DFT results

Calculations on Na₂Li₂PtO₄ (No. 12) with DFT-r2SCAN yield a computed E_gap of 1.95 eV.
With DFT-HSE06, we obtain for BaTeBr (No. 71) a computed E_gap of 1.13 eV.